* GaIn4As2Sb3 in R3m, +3% biaxial strain in the (001) plane, other dimensions held: PET-OMat-S (machine-learned potential) E_strain 17.13 meV per atom, half-trace of the in-plane stress tensor (compression negative) 2.595 GPa
* SnAu2Ag in Pmm2: LDA (remark: doubtful: it includes the strain energy of another functional's geometry) enthalpy of formation -0.08 eV/atom
* Al4Te2SeS in P3m1: PET-OMAD-S+D3(BJ) (machine-learned potential) wavenumber of the lowest-lying optical phonon at the Brillouin zone centre (negative if imaginary) 33.62 cm^-1
* Ni3FeMn2 in Pmmm, +2.25% shear strain between [010] and [100]: MEAM (force field) (remark: doubtful: it relaxed to a cell whose proportions differ from the given one's by over 8%) E_strain 1.508 meV per atom, shear stress component 1.837 GPa